* MnFeO2 (space group C2/m): r2SCAN+U cell volume per atom 10.6 A^3/atom
* PdCu3Au2 (space group P4/nmm): DFT (r2SCAN) density ρ 13.61 g/cc, decomposition energy (negative if stable) -11 meV per atom, crystal binding energy relative to isolated atoms 3.89 eV/atom, DOS at EF 0.25 per eV per atom